First-principles data

GaAs (F-43m) with Mn replacing 3.12% of the Ga atoms (6.9×10²⁰ cm⁻³), periodically repeated neutral impurity with -43m point symmetry, at the pure host's r2SCAN lattice constants, SOC not included by LAK on r2SCAN geometries (remark: the same calculation in HSE06 missed its lab check; the mass is rough, as the band is strongly mixed) → optical m* for p-type carriers 0.475 m_e, Drude plasma frequency 1.41 eV
GaP (F-43m) with 6.25% of the P atoms replaced by C (1.5×10²¹ cm⁻³), periodic charge-neutral doping, pristine r2SCAN lattice constants, SOC not included by LAK on r2SCAN geometries (remark: the same calculation in HSE06 missed its lab check) → optical m* for p-type carriers 0.528 m_e, Drude plasma frequency 2.01 eV